First-principles data

r²SCAN with HSE06 band edges gives an Au interstitial defect (Au_i) in monoclinic ordered Ga0.125Al0.875N [Cm, monoclinic] (alloy with ordered site occupancies, growth conditions best suited to forming the defect, μ_Au − μ_Au(elemental) = -0.17 eV) (remark: a lower state may be missing; not converged with the cell's size; not checked against measurements) a formation energy (charge 0, Fermi level at VBM) of 10.14 eV, a formation energy (charge -1, Fermi level at VBM) of 14.48 eV and a formation energy (charge -2, Fermi level at VBM) of 20.24 eV. HSE06 gives a Nb-on-As substitution (Nb_As) in monoclinic As2Se3 (3-fold Se-coordinated 4e site, d_avg = 2.43 Å, each μ fixed at its elemental-phase value) (remark: a hybrid suits this metal reservoir poorly; not checked against measurements) a formation energy (charge -2, Fermi level at VBM) of 2.67 eV. r²SCAN+rVV10 with HSE06 band edges predicts that an Ir-on-Cd substitution (Ir_Cd) in cubic ordered Mg0.75Cd0.25Te [P-43m, cubic] (ordered alloy, at the chemical-potential limit that minimizes the defect formation energy, μ_Ir = 0 eV and μ_Cd = -0.52 eV referenced to the elements) (remark: the defect may not keep this charge in a larger cell; an unsure finite-size correction; not checked against measurements) has a formation energy (charge +3, Fermi level at VBM) of 2.16 eV. HSE06 gives a Mo interstitial defect (Mo_i) in 2H-WS2 [P63/mmc, hexagonal] (Δμ_i = 0 for all elements, relative to the elemental phases) (remark: a lower state may be missing; a hybrid suits this metal reservoir poorly; not checked against measurements) a formation energy (charge +2, Fermi level at VBM) of 3.19 eV, a formation energy (charge 0, Fermi level at VBM) of 4.88 eV and a formation energy (charge -1, Fermi level at VBM) of 6.26 eV. r²SCAN with HSE06 band edges predicts that a Cu-on-Al substitution (Cu_Al) in cubic ordered In0.25Al0.75As [P-43m, cubic] (ordered alloy, at the chemical-potential limit that minimizes the defect formation energy, μ_Cu = 0 eV and μ_Al = -1.24 eV referenced to the elements) (remark: not converged with the cell's size; not checked against measurements) has a formation energy (charge +1, Fermi level at VBM) of 1.44 eV. r²SCAN with HSE06 band edges gives a substitutional Nb atom (Nb_Ge) in diamond-cubic Ge (dopant-favourable growth limit, (Δμ_Nb, Δμ_Ge) = (-0.98, 0) eV with respect to the elements) (remark: an unsure finite-size correction; not checked against measurements) a formation energy (charge 0, Fermi level at VBM) of 3.63 eV, a formation energy (charge -1, Fermi level at VBM) of 3.79 eV and a formation energy (E_F = E_g/2) of 3.41 eV. r²SCAN with HSE06 band edges predicts that an Ar interstitial defect (Ar_i) in inverse spinel Zn2SnO4 [P4122, tetragonal] (best-case growth conditions for incorporation, μ_Ar = 0 eV with the elemental standard state as zero) (remark: a lower state may be missing; not checked against measurements) has a formation energy (charge +1, Fermi level at VBM) of 4.34 eV, a formation energy (charge 0, Fermi level at VBM) of 5.80 eV and a formation energy (E_F = E_g/2) of 5.80 eV. HSE06 predicts that an As-on-Se substitution (As_Se) in alpha-Bi2Se3 (substitutional on Wyckoff site 6c, surrounded by 3 bismuth atoms at a mean 2.85 Å, atoms taken from and returned to the pure elements) (remark: an unsure finite-size correction; not checked against measurements) has a formation energy (charge +5, Fermi level at VBM) of 0.17 eV. r²SCAN+rVV10 with HSE06 band edges predicts that a K-on-Al substitution (K_Al) in cubic AlSb [F-43m, cubic] (dopant-favourable growth limit, (Δμ_K, Δμ_Al) = (-1.21, -0.43) eV with respect to the elements) (remark: not converged with the cell's size; the defect may not keep this charge in a larger cell; not checked against measurements) has a formation energy (charge +1, Fermi level at VBM) of 3.29 eV. HSE06 predicts that an Ar interstitial defect (Ar_i) in ferroelectric SrBi2Ta2O9 (Δμ_i = 0 for all elements, relative to the elemental phases) (remark: a lower state may be missing; the guest may have taken a host atom's site; not checked against measurements) has a formation energy (charge +2, Fermi level at VBM) of 0.54 eV. r²SCAN with HSE06 band edges gives Cd on Sr's site in cubic SrTiO3 [Pm-3m] (in the growth that favours it most, with chemical potentials relative to the elements of -1.42 eV for Cd and -5.91 eV for Sr) (remark: not checked against measurements) a formation energy (charge +2, Fermi level at VBM) of -0.49 eV, a formation energy (charge 0, Fermi level at VBM) of 0.75 eV and a formation energy (E_F = E_g/2) of 0.75 eV. r²SCAN with HSE06 band edges + a polaron self-interaction correction predicts that a Na-on-Al substitution (Na_Al) in monoclinic Al7BN8 [Cm, monoclinic] (ordered alloy, Wyckoff 4b, NN: 4 N, d_avg = 1.90 Å, growth limit of lowest defect formation energy, Δμ(Na) = -0.03 eV, Δμ(Al) = -2.23 eV vs. elements) (remark: a lower state may be missing; the host itself is unstable; the chemical potentials are unsure; not converged with the cell's size; not checked against measurements) has a formation energy (charge -1, Fermi level at VBM) of 5.65 eV.